When LaTl5S4 (100) [C2/m] (16.6 Å thick layer) is calculated with OFR2 (remark: doubtful: it includes the strain energy of another functional's geometry), the E_surf is 0.13 J m-2.
We ran r²SCAN on CaNbO4 (110) [P-1] (7.5 Å thick layer) and found that its E_surf is 0.63 J m-2.
We ran r2SCAN+rVV10 on Sc2TiRu3Si3 (010) [Amm2] (17.4 Å thick layer) and found that its E_surf is 2.55 J m-2.
When Ba2Sr3Pd (010) [Immm] (11.9 Å thick layer) is calculated with r²SCAN, the E_surf is 0.38 J m-2.
When Ag2In3 (110) [C2/m] (9.0 Å thick layer) is calculated with HSEsol (remark: doubtful: it includes the strain energy of another functional's geometry), the E_surf is 0.57 J m-2.
We ran EAM (force field) on TiMo2 (10-11) [P-3m1] (8.9 Å thick layer) and found that its E_surf is 2.39 J m-2.
When Au2AgZn (11-20) [R-3m] (5.8 Å thick layer) is calculated with PBEsol, the E_surf is 1.12 J m-2.
When the (110) surface of PdAg8 [I4/mmm] (12.1 Å film) is calculated with r²SCAN, the E_surf is 1.01 J m-2.
We ran r²SCAN on zinc selenide (010) [Pmmn] (6.1 Å thick layer) and found that its E_surf is 0.26 J m-2. Measurements on ZnSe (F-43m) find a surface energy of 0.6 J/m² ((110) face, fracture energy, fracture experiments).
We ran HSE06 on GdAuSn (10-10) [P63mc] (4.0 Å thick layer) (remark: doubtful: it includes the strain energy of another functional's geometry) and found that its E_surf is 1.22 J m-2.
We ran PET-OMAD-S (machine-learned potential) on LaRu2B2 (010) [Fddd] (6.8 Å thick layer) and found that its E_surf is 1.86 J m-2.
When Sc6As2S (110) [C2/m] (3.5 Å thick layer) is calculated with PBEsol, the E_surf is 1.51 J m-2.